{"compound": "low-density amorphous InGaZnO4 (5.53 g/cm³)", "system": "In atom (neighbours O at 2.06, 2.08, 2.17 and 2.25 Å; H at 1.88 Å; nearest metal In at 3.09 Å; 1.88 Å from the defect) at an O vacancy holding one H (charge +1; as H on metal; the missing O was bonded to 2 In and 1 Ga; nearest metals In at 2.0 Å, In at 2.2 Å, Ga at 2.9 Å, Ga at 3.1 Å and Zn at 3.2 Å)", "method": "HSE06 on r2SCAN geometries", "remark": "such values missed their lab check, which had only other elements; a learned potential made the glass", "¹¹⁵In C_Q [MHz]": 207, "quadrupolar asymmetry": 0.77}